Calculated properties

| crystal | space group | case | functional | migration barrier for vacancy-mediated Na diffusion [eV] |
|---|---|---|---|---|
| Na2CdS2 | Pbcn, orthorhombic | ion: Na, by: vacancy, directions: 1 | r²SCAN (on a learned potential's structures, which DFT didn't relax again where its forces were small, with any size correction from that potential's own relaxations) | 0.03 |
| NaVWO6 | P-1, triclinic | ion: Na, by: vacancy, directions: 1 | r²SCAN (on a learned potential's structures, which DFT didn't relax again where its forces were small, with any size correction from that potential's own relaxations) | 1.00 |